Simulation summary

formula; case; method; remark; result
NiAl(110) surface carrying 26.0 adsorbed hydrogen atoms per nm², with no adsorbates beforehand; 0.92 nm² cell; r2SCAN+rVV10; a rebuilt layer, which a real surface needn't reach; "mean net atomic charge (Bader) before modification, surface Al that gains 2 added H neighbours 1.51 e; final-state mean Bader charge of surface aluminum bonded to 2 added H 2.12 e; initial mean bond distance to back-bonded Ni neighbours, intact bonds, for surface Al that takes up 2 added H 2.510 Å; avg. Al-Ni back bond length, modified surface, intact bonds, surface Al with 2 added H 2.466 Å"
initially clean amorphous HfO2 after adsorption of 2.5 HBr/nm²; 1.20 nm² cell; r2SCAN+rVV10; "a rebuilt layer, which a real surface needn't reach; one patch of a glass that a learned potential made"; "mean net atomic charge (Bader) before modification, surface O that gains 1 added H neighbours -1.28 e; final-state mean Bader charge of surface oxygen bonded to 1 added H -1.31 e; initial mean bond distance to back-bonded Hf neighbours, intact bonds, for surface O that takes up 1 added H 1.979 Å; avg. O-Hf back bond length, modified surface, intact bonds, surface O with 1 added H 2.153 Å"
initially bare Al(111), after adsorbing 29.0 F per nm²; 0.83 nm² cell; r2SCAN+rVV10; a rebuilt layer, which a real surface needn't reach; "initial mean Bader charge on lifted surface Al with 6 bonds to added F 0.01 e; mean q_Bader(Al) after modification, lifted surface Al bonded to 6 added F atoms 2.64 e; mean interatomic distance r(Al–Al) in the intact back bonds before the surface is modified, for a lifted surface Al that goes on to bind 6 added F 2.820 Å; mean interatomic distance r(Al–Al) in the intact back bonds once the surface is modified, for a lifted surface Al with 6 added F attached 2.820 Å"
(010)-oriented NiSi (Pnma axes, b shortest) with 3.5 hydrogen atoms per square nanometer adsorbed on its previously bare surface; 1.13 nm² cell; r2SCAN+rVV10; the starting surface has a lower form; "mean net atomic charge (Bader) before modification, surface Si that gains 1 added H neighbours 0.28 e; final-state mean Bader charge of surface silicon bonded to 1 added H 0.88 e; mean bond distance ⟨r⟩ before surface treatment for the surviving backbonds to Ni and Si of a surface Si atom to which the treatment attaches 1 H 2.349 Å; average intact back-bond distance to Ni and Si on the modified surface, for surface Si coordinated by 1 added H 2.407 Å"
Ir(111) + 5.2 N/nm² (adsorbed on the bare surface); 0.76 nm² cell; r2SCAN+rVV10; -; "mean net atomic charge (Bader) before modification, surface Ir that gains 1 added N neighbours -0.07 e; final-state mean Bader charge of surface iridium bonded to 1 added N 0.22 e; initial mean bond distance to back-bonded Ir neighbors, intact bonds, for surface Ir that takes up 1 added N 2.699 Å; average length of the unbroken Ir–Ir back bonds after surface modification, for surface Ir atoms with 1 added N attached 2.724 Å"
Ru(0001) + 5.3 Cl/nm² (adsorbed on the bare surface); 0.76 nm² cell; r2SCAN+rVV10; -; "mean net atomic charge (Bader) before modification, surface Ru that gains 1 added Cl neighbours -0.06 e; final-state mean Bader charge of surface ruthenium bonded to 1 added Cl 0.12 e; initial mean bond distance to back-bonded Ru neighbors, intact bonds, for surface Ru that takes up 1 added Cl 2.656 Å; average length of the unbroken Ru–Ru back bonds after surface modification, for surface Ru atoms with 1 added Cl attached 2.654 Å"
a rearranged form of hydroxylated hexagonal La2O3(0001), with OH, after adsorbing 0.8 HCl per nm²; 1.20 nm² cell; r2SCAN+rVV10; -; "mean net atomic charge (Bader) before modification, surface O that gains 1 added H neighbours -1.34 e; final-state mean Bader charge of surface oxygen bonded to 1 added H -1.31 e; initial mean bond distance to back-bonded La neighbours, intact bonds, for surface O that takes up 1 added H 2.308 Å; avg. O-La back bond length, modified surface, intact bonds, surface O with 1 added H 2.497 Å"
initially bare Cu(111), after adsorbing 9.1 N per nm²; 0.66 nm² cell; r2SCAN+rVV10; a rebuilt layer, which a real surface needn't reach; "initial mean Bader charge on lifted surface Cu with 2 bonds to added N -0.03 e; mean q_Bader(Cu) after modification, lifted surface Cu bonded to 2 added N atoms 0.58 e; mean interatomic distance r(Cu–Cu) in the intact back bonds before the surface is modified, for a lifted surface Cu that goes on to bind 2 added N 2.517 Å; mean interatomic distance r(Cu–Cu) in the intact back bonds once the surface is modified, for a lifted surface Cu with 2 added N attached 2.475 Å"
RuAl(110) surface carrying 1.0 adsorbed oxygen atoms per nm², with no adsorbates beforehand; 1.00 nm² cell; r2SCAN+rVV10; r2SCAN+rVV10's magnetism here may be an artefact; "mean net atomic charge (Bader) before modification, surface Al that gains 1 added O neighbours 1.72 e; final-state mean Bader charge of surface aluminum bonded to 1 added O 2.12 e; initial mean bond distance to back-bonded Ru neighbours, intact bonds, for surface Al that takes up 1 added O 2.574 Å; avg. Al-Ru back bond length, modified surface, intact bonds, surface Al with 1 added O 2.612 Å"
initially bare diamond(100), with symmetric dimers (2×1), after adsorbing 23.7 F per nm²; 1.01 nm² cell; r2SCAN+rVV10; "a rebuilt layer, which a real surface needn't reach; r2SCAN+rVV10's magnetism here may be an artefact"; "initial mean Bader charge on lifted surface C with 2 bonds to added F -0.04 e; mean q_Bader(C) after modification, lifted surface C bonded to 2 added F atoms 1.36 e"
GaN(0001) with 75% of the surface Ga atoms terminated by OH and 25% by H2O, after replacement of 1.0 OH/nm² with Cl; 1.05 nm² cell; r2SCAN+rVV10; "the polar slab has an unscreened field; the starting surface has a lower form"; "mean net atomic charge (Bader) before modification, surface Ga that gains 1 added Cl neighbours 1.74 e; final-state mean Bader charge of surface gallium bonded to 1 added Cl 1.66 e; initial mean bond distance to back-bonded N neighbours, intact bonds, for surface Ga that takes up 1 added Cl 1.950 Å; avg. Ga-N back bond length, modified surface, intact bonds, surface Ga with 1 added Cl 1.943 Å"
initially bare anatase TiO2(101), after adsorbing 2.6 HCl per nm²; 1.16 nm² cell; r2SCAN+rVV10; -; "mean net atomic charge (Bader) before modification, surface O that gains 1 added H neighbours -1.04 e; final-state mean Bader charge of surface oxygen bonded to 1 added H -1.23 e; initial mean bond distance to back-bonded Ti neighbours, intact bonds, for surface O that takes up 1 added H 1.829 Å; avg. O-Ti back bond length, modified surface, intact bonds, surface O with 1 added H 1.988 Å"
surface-fluorinated rutile SnO2(110) with F in terminal (4.7 nm⁻²) and bridging (4.7 nm⁻²) sites, plus 2 F in place of each of 1.6 O atoms per nm²; 1.29 nm² cell; r2SCAN+rVV10; "a rebuilt layer, which a real surface needn't reach; sensitive to the slab's thickness"; "mean net atomic charge (Bader) before modification, surface Sn that gains 1 added F neighbours 2.65 e; final-state mean Bader charge of surface tin bonded to 1 added F 2.68 e; initial mean bond distance to back-bonded O neighbours, intact bonds, for surface Sn that takes up 1 added F 2.077 Å; avg. Sn-O back bond length, modified surface, intact bonds, surface Sn with 1 added F 2.061 Å"
H adsorbed on clean Si(100)-p(2×2) with tilted dimers, 5.1 atoms/nm²; 1.18 nm² cell; r2SCAN+rVV10; -; "mean net atomic charge (Bader) before modification, surface Si that gains 1 added H neighbours -0.01 e; final-state mean Bader charge of surface silicon bonded to 1 added H 0.70 e; initial mean bond distance to back-bonded Si neighbors, intact bonds, for surface Si that takes up 1 added H 2.352 Å; average length of the unbroken Si–Si back bonds after surface modification, for surface Si atoms with 1 added H attached 2.372 Å"
OH-terminated a-InGaZnO4 (rearranged) after substitution of Cl for 5.2 OH per nm²; 1.16 nm² cell; r2SCAN+rVV10; "a rebuilt layer, which a real surface needn't reach; one patch of a glass that a learned potential made"; "mean net atomic charge (Bader) before modification, surface Ga that gains 1 added Cl neighbours 1.93 e; final-state mean Bader charge of surface gallium bonded to 1 added Cl 1.86 e; initial mean bond distance to back-bonded O neighbours, intact bonds, for surface Ga that takes up 1 added Cl 1.861 Å; avg. Ga-O back bond length, modified surface, intact bonds, surface Ga with 1 added Cl 1.856 Å"
initially clean amorphous Al2O3 after adsorption of 7.2 HCl/nm²; 1.11 nm² cell; r2SCAN+rVV10; "a rebuilt layer, which a real surface needn't reach; one patch of a glass that a learned potential made"; "initial mean Bader charge on lifted surface Al with 3 bonds to added Cl 2.57 e; mean q_Bader(Al) after modification, lifted surface Al bonded to 3 added Cl atoms 2.50 e; average pre-modification Al–O bond distance over the unbroken backbonds of lifted surface Al coordinated to 3 added Cl 1.681 Å; average length of the intact Al–O back bonds after surface modification (lifted surface Al bonded to 3 added Cl) 1.808 Å"
initially bare Si0.5Ge0.5(100), with buckled dimers (p(2×2)), after adsorbing 6.5 HCl per nm²; 1.23 nm² cell; r2SCAN+rVV10; "a rebuilt layer, which a real surface needn't reach; one random arrangement of the alloy"; "mean net atomic charge (Bader) before modification, surface Ge that gains 1 added H neighbours -0.01 e; final-state mean Bader charge of surface germanium bonded to 1 added H 0.31 e; mean length of the intact back bonds to Ge, Si before the modification (surface Ge bonded to 1 H of the added atoms) 2.505 Å; mean length of the intact back bonds to Ge, Si after the modification (surface Ge bonded to 1 H of the added atoms) 2.434 Å"
hydroxylated β-Ga2O3(010) surface (initially 5.8 terminal OH nm⁻² and 5.8 bridging OH nm⁻²) at an adsorbed HF coverage of 0.7 nm⁻²; 1.37 nm² cell; r2SCAN+rVV10; -; "mean net atomic charge (Bader) before modification, surface Ga that gains 1 added F neighbours 2.00 e; final-state mean Bader charge of surface gallium bonded to 1 added F 2.03 e; initial mean bond distance to back-bonded O neighbours, intact bonds, for surface Ga that takes up 1 added F 1.937 Å; avg. Ga-O back bond length, modified surface, intact bonds, surface Ga with 1 added F 1.924 Å"
(0001)-oriented α-quartz SiO2 taken from a bare surface of siloxane bridges to a loading of 7.0 adsorbed HF per nm²; 1.44 nm² cell; r2SCAN+rVV10; a rebuilt layer, which a real surface needn't reach; "mean net atomic charge (Bader) before modification, surface O that gains 1 added H neighbours -1.67 e; final-state mean Bader charge of surface oxygen bonded to 1 added H -1.48 e; initial mean bond distance to back-bonded Si neighbours, intact bonds, for surface O that takes up 1 added H 1.607 Å; avg. O-Si back bond length, modified surface, intact bonds, surface O with 1 added H 1.603 Å"
monolayer MoS2 with 11.5 S atoms per nm² each replaced by 2 O; 1.40 nm² cell; r2SCAN+rVV10; a rebuilt layer, which a real surface needn't reach; "initial mean Bader charge on lifted surface Mo with 4 bonds to added O 1.33 e; mean q_Bader(Mo) after modification, lifted surface Mo bonded to 4 added O atoms 2.72 e"
Pd(110) + 7.0 Cl/nm² (adsorbed on the bare surface); 0.86 nm² cell; r2SCAN+rVV10; "its electronic state is in doubt; r2SCAN+rVV10's magnetism here may be an artefact"; "mean net atomic charge (Bader) before modification, surface Pd that gains 2 added Cl neighbours -0.02 e; final-state mean Bader charge of surface palladium bonded to 2 added Cl 0.24 e; initial mean bond distance to back-bonded Pd neighbors, intact bonds, for surface Pd that takes up 2 added Cl 2.707 Å; average length of the unbroken Pd–Pd back bonds after surface modification, for surface Pd atoms with 2 added Cl attached 2.766 Å"
Br adsorbed on clean Ge(100)-p(2×2) with tilted dimers, 12.5 atoms/nm²; 1.28 nm² cell; r2SCAN+rVV10; a rebuilt layer, which a real surface needn't reach; "mean net atomic charge (Bader) before modification, surface Ge that gains 1 added Br neighbours 0.00 e; final-state mean Bader charge of surface germanium bonded to 1 added Br 0.39 e; initial mean bond distance to back-bonded Ge neighbors, intact bonds, for surface Ge that takes up 1 added Br 2.495 Å; average length of the unbroken Ge–Ge back bonds after surface modification, for surface Ge atoms with 1 added Br attached 2.471 Å"
Ni(100) + 8.3 H/nm² (adsorbed on the bare surface); 0.96 nm² cell; r2SCAN+rVV10; -; "mean net atomic charge (Bader) before modification, surface Ni that gains 2 added H neighbours -0.01 e; final-state mean Bader charge of surface nickel bonded to 2 added H 0.10 e; initial mean bond distance to back-bonded Ni neighbors, intact bonds, for surface Ni that takes up 2 added H 2.428 Å; average length of the unbroken Ni–Ni back bonds after surface modification, for surface Ni atoms with 2 added H attached 2.444 Å"
(111)-oriented bixbyite In2O3 with 0.6 oxygen atoms per nm² of its clean surface exchanged for fluorine at 2 F per O; 1.78 nm² cell; r2SCAN+rVV10; -; "mean net atomic charge (Bader) before modification, surface In that gains 1 added F neighbours 1.93 e; final-state mean Bader charge of surface indium bonded to 1 added F 1.97 e; initial mean bond distance to back-bonded O neighbours, intact bonds, for surface In that takes up 1 added F 2.204 Å; avg. In-O back bond length, modified surface, intact bonds, surface In with 1 added F 2.184 Å"